{"compound": "ZnBe₅O₆", "space_group": "P31m", "method": "DFT (r2SCAN)", "mean atomic volume [Å³ per atom]": 8}